First-principles data

Calculations on an O atom (bonded to 2 In and 1 Ga; 2.94 Å from the defect) at interstitial H (charge -1; as a hydroxyl; nearest metals Zn at 2.7 Å, In at 2.7 Å, Ga at 3.0 Å, Ga at 3.1 Å and In at 3.2 Å) in amorphous InGaZnO4 of low density (5.24 g/cm³) with r2SCAN (remark: such values missed their lab check; a learned potential made the glass; metals trap two of the electrons, and in HSE06 such forms are almost never as stable as charge +1; includes a lasting rearrangement of the glass) yield a ¹⁷O C_Q of 5.19 MHz and a quadrupolar asymmetry parameter ηQ of 0.82.